{"compound": "InGaZnO4 in the amorphous phase", "system": "O atom (bonded to 3 In, 1 Ga and 1 Zn; 2.48 Å from the defect) at an O vacancy holding one H (charge +1; as H on metal; the missing O was bonded to 1 In, 1 Ga and 2 Zn; nearest metals Ga at 2.0 Å, Zn at 2.2 Å, Zn at 2.4 Å, In at 3.0 Å and Ga at 3.1 Å)", "method": "r2SCAN meta-GGA", "remark": "not checked against measurements; a learned potential made the glass; without the cell's charged background, about 0.2 eV higher per unit of positive charge; with the core hole its sign may differ", "O 1s XPS binding energy shift (initial-state approximation) referenced to the mean of all O sites in the defect-free film [eV]": -0.28, "O 1s binding energy shift without final-state effects, relative to the same atom in the absence of the defect [eV]": -0.37}
{"compound": "amorphous In-Ga-Zn-O (In:Ga:Zn = 2:1:1)", "system": "O atom (bonded to 3 In; 3.77 Å from the defect) at interstitial H (charge +1; as a hydroxyl; nearest metals In at 2.7 Å, In at 2.7 Å, In at 2.8 Å, In at 3.2 Å and Ga at 3.4 Å)", "method": "r2SCAN meta-GGA", "remark": "not checked against measurements; a learned potential made the glass; without the cell's charged background, about 0.2 eV higher per unit of positive charge; with the core hole its sign may differ", "O 1s XPS binding energy shift (initial-state approximation) referenced to the mean of all O sites in the defect-free film [eV]": 0.03, "O 1s binding energy shift without final-state effects, relative to the same atom in the absence of the defect [eV]": 0.09}
{"compound": "amorphous In-Ga-Zn-O (In:Ga:Zn = 3:1:2)", "system": "O atom (bonded to 1 In, 1 Ga and 1 Zn; 2.87 Å from the defect) at interstitial H (charge +1; as a hydroxyl; nearest metals Zn at 2.3 Å, Zn at 2.5 Å, Zn at 2.5 Å, In at 2.6 Å and In at 2.7 Å)", "method": "r2SCAN meta-GGA", "remark": "not checked against measurements; a learned potential made the glass; without the cell's charged background, about 0.2 eV higher per unit of positive charge; with the core hole its sign may differ", "O 1s XPS binding energy shift (initial-state approximation) referenced to the mean of all O sites in the defect-free film [eV]": -0.43, "O 1s binding energy shift without final-state effects, relative to the same atom in the absence of the defect [eV]": -0.20}
{"compound": "Ga2O3 in the amorphous phase", "system": "O atom (bonded to 3 Ga; 2.86 Å from the defect) at an O vacancy holding one H (charge +1; as H on metal; the missing O was bonded to 3 Ga; nearest metals Ga at 1.7 Å, Ga at 1.9 Å, Ga at 2.1 Å, Ga at 3.3 Å and Ga at 3.4 Å)", "method": "r2SCAN meta-GGA", "remark": "not checked against measurements; a learned potential made the glass; without the cell's charged background, about 0.2 eV higher per unit of positive charge; with the core hole its sign may differ", "O 1s XPS binding energy shift (initial-state approximation) referenced to the mean of all O sites in the defect-free film [eV]": 0.29, "O 1s binding energy shift without final-state effects, relative to the same atom in the absence of the defect [eV]": -0.58}
{"compound": "amorphous In-Ga-Zn-O (In:Ga:Zn = 1:1:2)", "system": "O atom (bonded to 2 In and 2 Zn; 3.80 Å from the defect) at interstitial H (charge -1; as H on metal; nearest metals In at 1.8 Å, In at 1.9 Å, Zn at 2.2 Å, Zn at 2.9 Å and Zn at 3.2 Å)", "method": "r2SCAN meta-GGA", "remark": "not checked against measurements; a learned potential made the glass; usually not the lowest form at this charge; includes a lasting rearrangement of the glass; without the cell's charged background, about 0.2 eV higher per unit of positive charge; with the core hole its sign may differ", "O 1s XPS binding energy shift (initial-state approximation) referenced to the mean of all O sites in the defect-free film [eV]": -0.12, "O 1s binding energy shift without final-state effects, relative to the same atom in the absence of the defect [eV]": 0.04}
{"compound": "amorphous In-Ga-Zn-O (In:Ga:Zn = 1:3:2)", "system": "O atom (bonded to 1 Ga and 2 Zn; 3.58 Å from the defect) at an O vacancy holding two H (charge +2; as one H on metal and a hydroxyl; the missing O was bonded to 2 In and 1 Ga; nearest metals Ga at 1.9 Å, In at 2.1 Å, In at 2.2 Å, Ga at 3.2 Å and Ga at 3.2 Å)", "method": "r2SCAN meta-GGA", "remark": "not checked against measurements; a learned potential made the glass; without the cell's charged background, about 0.2 eV higher per unit of positive charge; with the core hole its sign may differ", "O 1s XPS binding energy shift (initial-state approximation) referenced to the mean of all O sites in the defect-free film [eV]": 0.27, "O 1s binding energy shift without final-state effects, relative to the same atom in the absence of the defect [eV]": 0.69}
{"compound": "amorphous In-Ga-Zn-O (In:Ga:Zn = 2:1:3)", "system": "O atom (bonded to 1 In, 2 Ga and 1 Zn; 3.35 Å from the defect) at interstitial H (charge +1; as a hydroxyl; nearest metals Zn at 2.5 Å, In at 2.7 Å, In at 2.7 Å, In at 2.7 Å and Zn at 2.9 Å)", "method": "r2SCAN meta-GGA", "remark": "not checked against measurements; a learned potential made the glass; includes a lasting rearrangement of the glass; without the cell's charged background, about 0.2 eV higher per unit of positive charge; with the core hole its sign may differ", "O 1s XPS binding energy shift (initial-state approximation) referenced to the mean of all O sites in the defect-free film [eV]": 0.26, "O 1s binding energy shift without final-state effects, relative to the same atom in the absence of the defect [eV]": -0.02}
{"compound": "non-crystalline In-Ga oxide of metal composition In:Ga = 1:1", "system": "O atom (bonded to 3 In and 1 Ga; 3.89 Å from the defect) at an O vacancy holding one H (charge +1; as H on metal; the missing O was bonded to 1 In and 3 Ga; nearest metals Ga at 1.8 Å, In at 2.0 Å, Ga at 2.5 Å, Ga at 2.7 Å and Ga at 3.0 Å)", "method": "r2SCAN meta-GGA", "remark": "not checked against measurements; a learned potential made the glass; without the cell's charged background, about 0.2 eV higher per unit of positive charge; with the core hole its sign may differ", "O 1s XPS binding energy shift (initial-state approximation) referenced to the mean of all O sites in the defect-free film [eV]": -0.14, "O 1s binding energy shift without final-state effects, relative to the same atom in the absence of the defect [eV]": 0.02}
{"compound": "non-crystalline In-Ga oxide of metal composition In:Ga = 1:5", "system": "O atom (bonded to 3 Ga; 3.38 Å from the defect) at an O vacancy (charge +2; the missing O was bonded to 1 In and 2 Ga; nearest metals Ga at 2.0 Å, In at 2.4 Å, Ga at 2.5 Å, Ga at 3.4 Å and Ga at 3.7 Å)", "method": "r2SCAN meta-GGA", "remark": "not checked against measurements; a learned potential made the glass; the structure isn't a minimum in HSE06; includes a lasting rearrangement of the glass; without the cell's charged background, about 0.2 eV higher per unit of positive charge; with the core hole its sign may differ", "O 1s XPS binding energy shift (initial-state approximation) referenced to the mean of all O sites in the defect-free film [eV]": 0.21, "O 1s binding energy shift without final-state effects, relative to the same atom in the absence of the defect [eV]": 0.47}
{"compound": "amorphous In-Ga-Zn-O (In:Ga:Zn = 5:1:6)", "system": "O atom (bonded to 1 In, 1 Ga and 2 Zn; 3.44 Å from the defect) at an O vacancy (charge 0; the missing O was bonded to 2 In and 2 Zn; nearest metals In at 1.6 Å, Zn at 1.8 Å, Zn at 2.1 Å, In at 2.3 Å and Ga at 3.7 Å)", "method": "r2SCAN meta-GGA", "remark": "not checked against measurements; a learned potential made the glass; with the core hole its sign may differ", "O 1s XPS binding energy shift (initial-state approximation) referenced to the mean of all O sites in the defect-free film [eV]": 0.68, "O 1s binding energy shift without final-state effects, relative to the same atom in the absence of the defect [eV]": 0.14}
{"compound": "amorphous In-Ga-Zn oxide (In:Ga:Zn = 2:2:1)", "system": "O atom (bonded to 2 Ga and 1 Zn; 2.77 Å from the defect) at interstitial H (charge -1; as H on metal; nearest metals Ga at 1.6 Å, In at 1.9 Å, Ga at 2.7 Å, Zn at 3.1 Å and Ga at 3.2 Å)", "method": "r2SCAN meta-GGA", "remark": "not checked against measurements; a learned potential made the glass; usually not the lowest form at this charge; without the cell's charged background, about 0.2 eV higher per unit of positive charge; with the core hole its sign may differ", "O 1s XPS binding energy shift (initial-state approximation) referenced to the mean of all O sites in the defect-free film [eV]": -0.34, "O 1s binding energy shift without final-state effects, relative to the same atom in the absence of the defect [eV]": -0.07}
{"compound": "In2O3 in the amorphous phase", "system": "O atom (bonded to 3 In; 3.10 Å from the defect) at an O vacancy (charge 0; the missing O was bonded to 4 In; nearest metals In at 2.0 Å, In at 2.0 Å, In at 2.4 Å, In at 2.7 Å and In at 4.0 Å)", "method": "r2SCAN meta-GGA", "remark": "not checked against measurements; a learned potential made the glass; it may ionize in a larger cell; with the core hole its sign may differ", "O 1s XPS binding energy shift (initial-state approximation) referenced to the mean of all O sites in the defect-free film [eV]": -0.33, "O 1s binding energy shift without final-state effects, relative to the same atom in the absence of the defect [eV]": 0.24}
{"compound": "amorphous In-Ga-Zn-O (In:Ga:Zn = 10:1:1)", "system": "O atom (bonded to 4 In; 2.64 Å from the defect) at interstitial H (charge -1; as H on metal; nearest metals In at 1.8 Å, In at 1.8 Å, In at 3.2 Å, In at 3.3 Å and In at 3.5 Å)", "method": "r2SCAN meta-GGA", "remark": "not checked against measurements; a learned potential made the glass; usually not the lowest form at this charge; includes a lasting rearrangement of the glass; without the cell's charged background, about 0.2 eV higher per unit of positive charge; with the core hole its sign may differ", "O 1s XPS binding energy shift (initial-state approximation) referenced to the mean of all O sites in the defect-free film [eV]": -0.53, "O 1s binding energy shift without final-state effects, relative to the same atom in the absence of the defect [eV]": -0.55}
{"compound": "non-crystalline In-Ga oxide of metal composition In:Ga = 3:1", "system": "O atom (bonded to 1 In and 2 Ga; 3.41 Å from the defect) at an O vacancy holding two H (charge 0; as two H on metals; the missing O was bonded to 1 In and 2 Ga; nearest metals Ga at 1.9 Å, Ga at 2.0 Å, In at 2.3 Å, In at 3.2 Å and Ga at 3.2 Å)", "method": "r2SCAN meta-GGA", "remark": "not checked against measurements; a learned potential made the glass; with the core hole its sign may differ", "O 1s XPS binding energy shift (initial-state approximation) referenced to the mean of all O sites in the defect-free film [eV]": -0.35, "O 1s binding energy shift without final-state effects, relative to the same atom in the absence of the defect [eV]": -0.06}
{"compound": "amorphous In-Ga-Zn oxide (In:Ga:Zn = 4:2:3)", "system": "O atom (bonded to 2 In and 2 Ga; 2.98 Å from the defect) at an O vacancy holding one H (charge +1; as H on metal; the missing O was bonded to 3 In and 1 Zn; nearest metals In at 2.1 Å, In at 2.3 Å, Zn at 2.3 Å, In at 2.4 Å and Zn at 3.2 Å)", "method": "r2SCAN meta-GGA", "remark": "not checked against measurements; a learned potential made the glass; without the cell's charged background, about 0.2 eV higher per unit of positive charge; with the core hole its sign may differ", "O 1s XPS binding energy shift (initial-state approximation) referenced to the mean of all O sites in the defect-free film [eV]": 0.04, "O 1s binding energy shift without final-state effects, relative to the same atom in the absence of the defect [eV]": 0.20}
{"compound": "non-crystalline Ga-Zn oxide of metal composition Ga:Zn = 5:1", "system": "O atom (bonded to 3 Ga; 2.85 Å from the defect) at an O vacancy holding two H (charge +2; as one H on metal and a hydroxyl; the missing O was bonded to 3 Ga; nearest metals Ga at 1.8 Å, Ga at 1.9 Å, Ga at 2.2 Å, Ga at 3.4 Å and Ga at 3.7 Å)", "method": "r2SCAN meta-GGA", "remark": "not checked against measurements; a learned potential made the glass; without the cell's charged background, about 0.2 eV higher per unit of positive charge; with the core hole its sign may differ", "O 1s XPS binding energy shift (initial-state approximation) referenced to the mean of all O sites in the defect-free film [eV]": 0.83, "O 1s binding energy shift without final-state effects, relative to the same atom in the absence of the defect [eV]": 0.24}
{"compound": "non-crystalline In-Zn oxide of metal composition In:Zn = 1:3", "system": "O atom (bonded to 2 In and 2 Zn; 2.75 Å from the defect) at an O vacancy holding one H (charge +1; as H on metal; the missing O was bonded to 2 In and 1 Zn; nearest metals Zn at 1.8 Å, In at 2.1 Å, Zn at 2.7 Å, In at 2.7 Å and Zn at 2.9 Å)", "method": "r2SCAN meta-GGA", "remark": "not checked against measurements; a learned potential made the glass; includes a lasting rearrangement of the glass; without the cell's charged background, about 0.2 eV higher per unit of positive charge; with the core hole its sign may differ", "O 1s XPS binding energy shift (initial-state approximation) referenced to the mean of all O sites in the defect-free film [eV]": -0.12, "O 1s binding energy shift without final-state effects, relative to the same atom in the absence of the defect [eV]": -0.11}
{"compound": "non-crystalline In-Zn oxide of metal composition In:Zn = 1:1", "system": "O atom (bonded to 3 In and 1 Zn; 3.96 Å from the defect) at an O vacancy (charge +2; the missing O was bonded to 3 In and 2 Zn; nearest metals In at 2.0 Å, In at 2.4 Å, Zn at 2.5 Å, Zn at 2.7 Å and In at 2.7 Å)", "method": "r2SCAN meta-GGA", "remark": "not checked against measurements; a learned potential made the glass; without the cell's charged background, about 0.2 eV higher per unit of positive charge; with the core hole its sign may differ", "O 1s XPS binding energy shift (initial-state approximation) referenced to the mean of all O sites in the defect-free film [eV]": -0.22, "O 1s binding energy shift without final-state effects, relative to the same atom in the absence of the defect [eV]": 0.01}
{"compound": "amorphous In-Ga-Zn oxide (In:Ga:Zn = 1:1:4)", "system": "O atom (bonded to 4 Zn; 3.43 Å from the defect) at an O vacancy holding one H (charge +1; as H on metal; the missing O was bonded to 1 Ga and 2 Zn; nearest metals Ga at 1.7 Å, Zn at 1.9 Å, Zn at 2.9 Å, Ga at 3.4 Å and Zn at 3.4 Å)", "method": "r2SCAN meta-GGA", "remark": "not checked against measurements; a learned potential made the glass; without the cell's charged background, about 0.2 eV higher per unit of positive charge; with the core hole its sign may differ", "O 1s XPS binding energy shift (initial-state approximation) referenced to the mean of all O sites in the defect-free film [eV]": 0.53, "O 1s binding energy shift without final-state effects, relative to the same atom in the absence of the defect [eV]": 0.12}
{"compound": "amorphous In-Ga-Zn-O (In:Ga:Zn = 5:1:3)", "system": "O atom (bonded to 2 Ga and 1 Zn; 2.53 Å from the defect) at interstitial H (charge -1; as a hydroxyl; nearest metals Ga at 2.4 Å, Ga at 2.5 Å, In at 2.6 Å, Zn at 3.0 Å and In at 3.1 Å)", "method": "r2SCAN meta-GGA", "remark": "not checked against measurements; a learned potential made the glass; it may ionize in a larger cell; metals trap two of the electrons, and in HSE06 such forms are almost never as stable as charge +1; includes a lasting rearrangement of the glass; without the cell's charged background, about 0.2 eV higher per unit of positive charge; with the core hole its sign may differ", "O 1s XPS binding energy shift (initial-state approximation) referenced to the mean of all O sites in the defect-free film [eV]": 0.13, "O 1s binding energy shift without final-state effects, relative to the same atom in the absence of the defect [eV]": 0.25}
{"compound": "non-crystalline In-Ga oxide of metal composition In:Ga = 1:2", "system": "O atom (bonded to 2 In and 2 Ga; 2.76 Å from the defect) at interstitial H (charge -1; as H on metal; nearest metals In at 1.8 Å, Ga at 1.9 Å, Ga at 3.2 Å, In at 3.3 Å and Ga at 3.7 Å)", "method": "r2SCAN meta-GGA", "remark": "not checked against measurements; a learned potential made the glass; usually not the lowest form at this charge; without the cell's charged background, about 0.2 eV higher per unit of positive charge; with the core hole its sign may differ", "O 1s XPS binding energy shift (initial-state approximation) referenced to the mean of all O sites in the defect-free film [eV]": -0.63, "O 1s binding energy shift without final-state effects, relative to the same atom in the absence of the defect [eV]": -0.11}
{"compound": "amorphous In-Ga-Zn-O (In:Ga:Zn = 4:1:1)", "system": "O atom (bonded to 2 In and 2 Ga; 2.77 Å from the defect) at an O vacancy holding one H (charge -1; as H on metal; the missing O was bonded to 3 In and 1 Zn; nearest metals Ga at 1.7 Å, In at 1.7 Å, In at 2.5 Å, In at 2.9 Å and Zn at 3.2 Å)", "method": "r2SCAN meta-GGA", "remark": "not checked against measurements; a learned potential made the glass; metals trap two of the electrons, and in HSE06 such forms are almost never as stable as charge +1; without the cell's charged background, about 0.2 eV higher per unit of positive charge; with the core hole its sign may differ", "O 1s XPS binding energy shift (initial-state approximation) referenced to the mean of all O sites in the defect-free film [eV]": 0.12, "O 1s binding energy shift without final-state effects, relative to the same atom in the absence of the defect [eV]": -0.05}
{"compound": "non-crystalline In-Zn oxide of metal composition In:Zn = 1:2", "system": "O atom (bonded to 1 In and 2 Zn; to 2 In and 2 Zn without the defect; 2.78 Å from the defect) at an O vacancy (charge +2; the missing O was bonded to 3 In and 2 Zn; nearest metals Zn at 2.2 Å, In at 2.4 Å, In at 2.4 Å, Zn at 2.4 Å and In at 2.6 Å)", "method": "r2SCAN meta-GGA", "remark": "not checked against measurements; a learned potential made the glass; without the cell's charged background, about 0.2 eV higher per unit of positive charge; with the core hole its sign may differ", "O 1s XPS binding energy shift (initial-state approximation) referenced to the mean of all O sites in the defect-free film [eV]": 0.20, "O 1s binding energy shift without final-state effects, relative to the same atom in the absence of the defect [eV]": 0.34}